1. amorphous SiO2 on monolayer MoS2, O atom (bonded to 2 Si at 1.62 to 1.63 Å with an angle of 124°; 6.4 Å into the amorphous SiO2 from the interface) in a stack: PBEsol ΔSCF on HSE06+D3(BJ) geometries (remark: atoms' shifts narrowly missed their lab check; one small model of the interface) core-level O 1s binding-energy shift (relative to the mean line inside the amorphous SiO2) -0.06 eV, initial-state part of the O 1s shift (relative to the mean line inside the amorphous SiO2) -0.08 eV, final-state (screening) part of the O 1s shift (relative to the mean line inside the amorphous SiO2) 0.02 eV
2. AlN (P63mc), (11-20) surface, wurtzite structure, 18.6 Å slab, relaxed in the 1×1 cell, cut between atomic planes 1.55 Å apart, with Al and N outermost on both sides, for the outermost N atom: r²SCAN outward displacement from the bulk site -0.02 Å, lateral displacement from the bulk site 0.03 Å, Bader charge -2.34 e, shortest N-Al distance 1.782 Å
3. first transition state in the aqueous cleavage of the Si-H bond of Si(OSiH3)3-H (a cluster model of silicon's native oxide) by water (helped by ethylenediamine), 3 further explicit waters, etchant at 1 mol/L, associative path; at this point: Si-O forms and H transfer: B3LYP-D4/C-PCM Si-H distance (bond to the leaving group) 1.477 Å, magnitude of the imaginary frequency 663 cm-1, Si-O distance (forming bond) 1.959 Å, angle between the forming bond and the bond to the leaving group 83 degrees
4. isolated Mo adatom on 2 ML of pseudomorphic Au on Ru(0001): r²SCAN+rVV10 (remark: not checked against measurements; the added element's arrangement is assumed) hopping diffusion barrier in the easiest direction 0.284 eV